Simulation summary

[hybrid DFT (HSE06)] interstitial H near the orthorhombic HfO2(100)/amorphous SiO2 interface, orthorhombic HfO2, 6.1 Å from interface 2, O CN = 1 at q = +1, Hf CN = 2 at q = -1 (remark: one site in one model; its depth differs with its charge; this method missed its lab check): trap level E_t(+1/-1) referenced to E_V of orthorhombic HfO2 = 3.99 eV, E_C − ε(+1/-1) for orthorhombic HfO2 = 2.04 eV, ε(+1/-1) − E_VBM, a-SiO2 = 4.39 eV, trap level (+1/-1) below E_C of a-SiO2 = 3.08 eV